DFT results

Formula	Symmetry	Method	Bulk modulus [GPa]
As$_2$GaIn$_4$P$_3$	R3m, no. 160	MACE-MPA-0 (machine-learned potential)	60
AsOsPd	F$\bar{4}$3m, no. 216	PET-OMat-S (machine-learned potential)	186
Zr2AsP	R3m	MACE-MPA-0 (machine-learned potential)	126
Bi$_2$CaO$_6$Zr	R$\bar{3}$, no. 148	r2SCAN meta-GGA	83
AuLiO$_2$Te$_2$Y$_2$	P$\bar{4}$m2, no. 115	DFT (PBEsol)	75
GeLa$_4$Ru$_4$Si$_3$	I4mm, no. 107	DFT (PBEsol)	79
GaPSSe$_3$	P1, no. 1	HSE06 hybrid DFT	21
Al$_6$AsP$_5$	C222, no. 21	GFN1-xTB (tight binding)	69
YNbO$_4$ (yttrium niobate)	P2$_1$/c, no. 14	SevenNet-0 (machine-learned potential)	165
OSc$_3$	R$\bar{3}$c, no. 167	DFT (PBEsol)	93
CuMoTi	P4/nmm, no. 129	PET-OMat-S (machine-learned potential)	166
HgI$_6$RhTl	P312, no. 149	PET-MAD-S 1.6 (machine-learned potential)	14